Calculated properties

## hexagonal F5P (P63/mmc)
r²SCAN+rVV10 results
bulk over shear modulus: 1.99
longitudinal sound speed: 2.99 km/s
transverse sound speed: 1.64 km/s
mean sound speed: 1.83 km/s
Debye temperature: 235 K
minimum lattice thermal conductivity: 0.65 W/(m K)

## triclinic CO7SiY2 (P-1)
r²SCAN results
bulk over shear modulus: 2.11
longitudinal sound speed: 7.17 km/s
transverse sound speed: 3.87 km/s
mean sound speed: 4.31 km/s
Debye temperature: 571 K
minimum lattice thermal conductivity: 1.6 W/(m K)

## monoclinic NaS3SbZn (P21/m), Sb-121 Moessbauer spectrometry
r²SCAN+rVV10 results
isomer shift against InSb (Sb): -6.17 mm/s
quadrupole coupling (Sb): 10.59 mm/s
field gradient Vzz (Sb): -24.2 ×10²¹ V/m²
field gradient's asymmetry (Sb): 0.10

## orthorhombic Cu2SSe2Si (Cmc21)
r²SCAN results
bulk over shear modulus: 2.25
longitudinal sound speed: 5.00 km/s
transverse sound speed: 2.64 km/s
mean sound speed: 2.95 km/s
Debye temperature: 327 K
minimum lattice thermal conductivity: 0.79 W/(m K)

## hexagonal Ir2SrZn3 (P6/mmm)
r²SCAN results
plasma frequency: 4.29 eV
rms Fermi velocity: 5.64 ×10⁵ m/s
resistivity times mean free path: 17.2 ×10⁻¹⁶ Ω m²
lowest plasma frequency: 2.50 eV
highest plasma frequency: 6.54 eV
resistivity times mean free path along best axis: 8.73 ×10⁻¹⁶ Ω m²

## tetragonal BaGaGePt2 (P4/nmm)
r²SCAN results
mean Bader basin volume (Ba): 23.8 Å³
mean Bader basin volume (Pt): 24.7 Å³
mean Bader basin volume (Ga): 15.3 Å³
mean Bader basin volume (Ge): 16.8 Å³

## tetragonal CaF12P2 (P-4m2)
HSE results
calculated band gap: 10.3 eV

## MnC6N2H4Br2 (P21)
r²SCAN+rVV10 shifted to the HSE06 gap results
refractive index at 589 nm (nearly perpendicular to the bc plane): 1.71
refractive index at 589 nm (at 6° from c): 1.93
refractive index at 589 nm (along b): 2.02

## trigonal F6InMoZn (P312)
r²SCAN+U results
electron mass (in the ab plane): 0.89 m_e
electron mass (along c): 1.3 m_e

## orthorhombic GaSb3Se6 (Cmc21)
r²SCAN+rVV10 results
mean electron mass: 0.82 electron masses

## SnP2O7 (Pa-3)
r²SCAN results
gap slope with pressure: 127 meV/GPa
calculated gap slope with log volume: -14.7 eV
calculated least direct gap slope with log volume: -14.7 eV
hydrostatic bulk modulus: 116 GPa

## trigonal AgO6Te2 (P-31m)
r²SCAN results
reflectance (450 nm): 16 %
reflectance (550 nm): 10 %
reflectance (633 nm): 12 %
reflectance (650 nm): 12 %

## cubic HK3Te (Pm-3m)
r²SCAN results
r2SCAN gap without the coupling: 3.53 eV

## monoclinic ordered Mg0.5Zn1.5Al (C2/c)
r²SCAN results
states at the Fermi level: 0.29 per eV per atom

## BaSrBi2O6 (P21)
r²SCAN shifted to the HSE06 gap results
refractive index at long wavelengths: 2.52
electronic permittivity: 6.35
refractive index at 589 nm: 4.46
birefringence at long wavelengths: 0.062
birefringence at 589 nm: 0.678
onset of direct absorption at 1 per μm: 1.99 eV

## trigonal F6InLiTl (P312)
r²SCAN results
energy of formation: -2.5 eV per atom

## Na2HfSi2O7 (P-1)
r²SCAN results
mean Bader charge (Na): 0.89 e
mean Bader charge (Hf): 2.81 e
mean Bader charge (Si): 3.32 e
mean Bader charge (O): -1.60 e

## tetragonal GeNi2Sc5 (I4/mcm)
r²SCAN results
colour CIELAB (L*): 76
colour CIELAB (a*): 5
colour CIELAB (b*): 4
colour CIELAB (C*): 6

## monoclinic Ag2Pt3Se8 (C2/m)
r²SCAN results
nearest neighbours (Pt–Se): 2.49 Å
nearest neighbours (Ag–Se): 2.65 Å

## tetragonal Co4FeIr (P4/mmm)
r²SCAN results
log moment slope with log volume: 0.42
hydrostatic bulk modulus: 214 GPa

## rhombohedral Co16VY2 (R3m)
r²SCAN results
magnetisation: 1.18 T
spin polarisation at Fermi level: -52 %

## rhombohedral Ag2Br6U (R-3)
r²SCAN+U results
magnetisation: 0.082 T

## monoclinic KSe4Sn2 (Cm)
r²SCAN+rVV10 results
bulk over shear modulus: 2.05
longitudinal sound speed: 2.72 km/s
transverse sound speed: 1.48 km/s
mean sound speed: 1.65 km/s
Debye temperature: 154 K
minimum lattice thermal conductivity: 0.31 W/(m K)

## hexagonal As4Rh6Yb (P-6m2)
r²SCAN results
unscreened plasma energy of free electrons: 2.59 eV
sunlight absorbed by an opaque piece: 47 %
daylight through a 10 nm film: 22 %
mean interband ε2 from 800 to 2500 nm: 29

## monoclinic In2K3O6Rh (C2/m)
HSE results
calculated least direct gap: 3.52 eV
calculated band gap with spin-orbit coupling: 3.30 eV

## orthorhombic Fe2GaNi5 (Fmmm)
r²SCAN results
colour CIELAB (L*): 83
colour CIELAB (a*): -1
colour CIELAB (b*): 2
colour CIELAB (C*): 3

## Y2CuGe3 (Fmmm)
r²SCAN results
plasma frequency: 3.08 eV
rms Fermi velocity: 5.20 ×10⁵ m/s
resistivity times mean free path: 28.7 ×10⁻¹⁶ Ω m²
lowest plasma frequency: 2.85 eV
highest plasma frequency: 3.38 eV
resistivity times mean free path along best axis: 25.3 ×10⁻¹⁶ Ω m²

## triclinic C21H13N3O2 (P-1)
r²SCAN+rVV10 results
nearest neighbours (C–H): 1.08 Å
nearest neighbours (C–O): 1.22 Å
nearest neighbours (C–N): 1.30 Å
nearest neighbours (C–C): 1.37 Å

## rhombohedral Hf3N2 (R-3c)
r²SCAN results
volume: 14 Å³ per atom

## orthorhombic F2MoO2 (Pmc21)
r²SCAN+rVV10 results
calculated band gap: 3.0 eV

## orthorhombic AlCaCu2Zn (Imm2)
r²SCAN results
electrons per atom (filled shells, Cu 3d): 9.8
band centre from the Fermi level (filled shells, Cu 3d): -3.21 eV
electrons per atom (filled shells, Zn 3d): 10
band centre from the Fermi level (filled shells, Zn 3d): -7.55 eV
electrons per atom (filled shells, Al 3p): 3.0
band centre from the Fermi level (filled shells, Al 3p): -2.84 eV

## triclinic C26H26Br2O2P2 (P-1)
r²SCAN+rVV10 results
energy above hull: 138 meV/atom
cohesive energy: 4.92 eV/atom
density: 1.62 g/cm³